Computed values

crystal, space group, case, functional, remark, result
orthorhombic Pb₂CdTe₃, "Immm, #71", "(001) surface, film thickness 19.9 Å", DFT (r2SCAN), -, surface formation energy 0.36 J m-2
tetragonal Mg₄Sc₅Rh, "P4/mmm, #123", "(101) surface, film thickness 9.6 Å", r2SCAN+rVV10, -, surface formation energy 1.42 J m-2
orthorhombic ScTiCo₄Ga₆, "Amm2, #38", -, WC, -, formation enthalpy -0.39 eV per atom
tetragonal Ti₃Ag, "P4/nmm, #129", "Li dopant on an Ag site, substituted fraction x = 1/8", hybrid DFT (HSE06), -, density of states N(E) averaged over approximately EF ± 0.4 eV 0.783 states/eV per atom
tetragonal Ba₂Nb₅O₉, "P4/mmm, #123", "Hf dopant on a Ba site, substituted fraction x = 1/4", optB88-vdW, -, density of states N(E) averaged over approximately EF ± 0.4 eV 0.288 states/eV per atom
tetragonal Li₂TlI₂Cl, "I4̄2m, #121", -, HISS, doubtful, directionally averaged hole effective mass (harmonic mean) 1.102 mₑ
rhombohedral KZrTe₂, "R3m, #160", "(112̄0) surface, film thickness 4.1 Å", optB88-vdW, doubtful: the cell's symmetry or starting geometry may have kept it from a lower structure, electron work function 3.35 eV
tetragonal Cs₂CdGeTe₄, "I4̄2m, #121", -, DFT (PBEsol), -, "elastic stiffness coefficient c13 7.47 GPa; elastic stiffness coefficient c33 48.45 GPa; elastic stiffness coefficient c44 5.25 GPa; Voigt-Reuss-Hill Poisson ratio ν_VRH 0.311; speed of sound (longitudinal, polycrystalline) 2.235 km/s; transverse elastic wave velocity in the polycrystal 1.172 km/s"